PET-OMat-S (machine-learned potential) run on Ca1 Ge2 (space group I4/mmm) finished: bulk elastic modulus = 51 GPa
LDA (VWN) run on alpha-LiAlO2 (space group R-3m), at 6 GPa finished: electron band mass = 0.54 m0
TPSS run on Ge2 Ir1 Pt1 (space group Pmn2₁), at a pressure of 12 GPa finished: density of electronic states g(E) within roughly 0.2 eV on either side of the Fermi level = 0.138 states/eV per atom
SevenNet-0 (machine-learned potential) run on ordered GeHf₀.₅Zr₀.₅O₃ (space group R3m) finished: cell volume per atom = 14.6 A^3/atom
DFT (PBE) run on Cs1 Li1 S1 (space group P6₃/mmc) finished: lowest q = 0 optical phonon frequency ν_opt (minus sign if imaginary) = 41.68 1/cm
DFT (PBE) run on ordered Sr₀.₅Ca₀.₅CuO₂ (space group P4/mmm), +0.5% equibiaxial strain in (001) finished: cell volume per atom = 13.1 A^3/atom
DFT (r2SCAN) run on S8 Sn3 Zr1 (space group R3̄m), -0.75% equibiaxial strain in (0001) (remark: without LO-TO splitting) finished: top zone-centre optical mode = 334 1/cm
DFT (PBE) run on Al2 C1 O1 (space group P6̄m2) finished: ρ = 3.182 g/cm3, average nearest-neighbor distance ⟨d_NN⟩ = 2.006 Å, cell length a = 3.475 Å, length of lattice vector c = 4.091 Å, ⟨d_NN⟩ (Al site, 4-fold coordination) = 2.016 Å; vs measured: Al2 C1 O1 (wurtzite type, P63mc): density = 3.09 g/cm³ (X-ray density, x-ray diffraction)
optB86b-vdW run on Bi2 I3 P3 Sb2 (space group Cm), +1% equibiaxial strain in (001) finished: density of electronic states g(E) within roughly 0.2 eV on either side of the Fermi level = 0.350 states/eV per atom
rigid-ion Morse (force field) run on Mg2 O6 Si1 Ti1 (space group R3), uniaxial [11̄00] strain of -3% finished: strain energy per atom = 7.721 meV/atom, stress along the uniaxial loading direction (positive for tension) = -8.546 GPa
DFT (PBE) run on Ag1 Co1 Mo3 Nb3 (space group R3) finished: enthalpy of formation = 0.15 eV atom⁻¹
DFT (r2SCAN) run on Zr2SSe3 (space group P-3m1), P-3m1 order with 25% unlike pairs (remark: doubtful: it includes the strain energy of another functional's geometry) finished: energy relative to the ordered P3m1 structure = 0.006 meV/atom
SevenNet-0 (machine-learned potential) run on Hg2AsCl (space group P3m1) (remark: without LO-TO splitting) finished: top zone-centre optical mode = 176 1/cm
PET-OMat-S (machine-learned potential) run on ordered Zr₁.₅Ti₀.₅O₃Te (space group Pm), +1.6% equibiaxial strain in (010) finished: cell volume per atom = 17.6 A^3/atom
DFT (r2SCAN) run on ordered W₀.₇₅Mo₀.₂₅O₃ (space group I4mm), at a pressure of 2 GPa finished: cell volume per atom = 13.9 A^3/atom
PBE0@PBE run on CsKCl2 (space group R-3m), +0.5% biaxial strain in the (0001) plane finished: calculated VBM–CBM gap = 7.09 eV